Simulation summary

H at the Ru(0001)/TiN(111) coincidence interface with N-terminated TiN, solute coverage 1 atom per 1.01 nm², 16:13 coincidence cell, 13.9° rotation, TiN strained 0.3% and 0.3% by RPBE (remark: not checked against measurements; an idealized interface, with no sites tried inside the TiN) → E_seg,min (from a bulk Ru interstitial site, negative if bound) 0.03 eV